Calculated properties

Q: What does hybrid DFT (HSE06) give for a Si-on-Al substitution (SiAl) in α-aluminum oxide (charge 0, spin 1/2, about C3 symmetry, nucleus: Al with 6 O at 1.92 Å, 2.81 Å from the atom with the most spin) (remark: this charge is never the stable one)?
A: The quadrupole coupling eQVzz/h of ²⁷Al is 1.76 MHz, the field-gradient asymmetry η is 0.00, the net spin on the atom (in its Voronoi cell) is 0.000 electrons, the net s spin on the atom (in its PAW sphere) is -0.001 electrons, the net p spin on the atom (in its PAW sphere) is -0.002 electrons and the net d spin on the atom (in its PAW sphere) is -0.001 electrons.